Simulation summary

| Crystal | System | Functional | Reciprocal of the direction-averaged inverse hole effective mass [m_0] |
|---|---|---|---|
| HfZrTiS6 | sheet | DFT (PBEsol) | 0.213 |